DFT results

| crystal | symmetry | case | method | remark | result |
|---|---|---|---|---|---|
| Li2InSbSe4 | I-4m2, no. 119 | - | MACE-MPA-0 (machine-learned potential) | - | highest Γ-point phonon frequency of the simulation cell 179.9 1/cm |
| CaPd3Bi | Imma, no. 74 | neutral Bi on the Ca site (Bi_Ca), supercell of 30 atoms | r²SCAN | - | electronic density of states near the Fermi level (within about 0.4 eV) 0.429 states/eV per atom |
| Mo3VS2Se6 | Pm, no. 6 | - | LDA | - | electronic density of states near the Fermi level (within about 0.4 eV) 0.319 states/eV per atom |
| chromium(III) nitride (CrN) | P63/mmc, no. 194 | (11-20)-oriented surface, 6.6 Å thin film | PBEsol | doubtful | work function 4.43 eV |
| CoNiInSb | Pmma | neutral In-on-Sb antisite, 32-atom cell | PBEsol+DMFT | - | maximum dynamically screened moment of a d shell in the paramagnetic state 0.580 Bohr magnetons; maximum instantaneous local moment of a d shell 1.481 Bohr magnetons |
| In8P6AsSb | Amm2, no. 38 | neutral In vacancy (V_In) (next to 1 As, 2 P and 1 Sb), vs. pure elements, 32 atoms/cell | PBEsol | - | defect formation enthalpy ΔH_f 2.21 eV |
| SnGe2SiSe7S | P1, no. 1 | - | PET-OMat-S (machine-learned potential) | - | transverse acoustic velocity v_T in polycrystalline form 1.536 km/s; θ_D from elastic constants 162.8 K |
| Nb2VMo(110) surface | F-43m, no. 216 | 8.9 Å thin film | WC | doubtful: it includes the strain energy of another functional's geometry | surface energy σ 2.62 J/m² |
| Sc2CoGa | Fm-3m | - | MACE-MPA-0 (machine-learned potential) | not the ground state | bulk modulus K 94 GPa |
| hafnium germanate (HfGeO4) | C2/c, no. 15 | neutral Ge on the Hf site (Ge_Hf), supercell of 24 atoms | r²SCAN | - | average outward breathing displacement of the defect's nearest neighbours -0.035 angstrom; maximum host-atom displacement 0.199 angstrom |
| MgCdZn2Se4 | Pmm2, no. 25 | Hg on the Mg site (Hg_Mg), 1 out of 4 | LDA | doubtful: it includes the strain energy of another functional's geometry | substitution energy E_sub 2.14 eV |
| ZrIr2Zn(110) surface | Fm-3m, no. 225 | 8.9 Å thin film | r2SCAN+SOC | - | electronic density of states near the Fermi level (within about 0.2 eV) 0.464 states/eV per atom |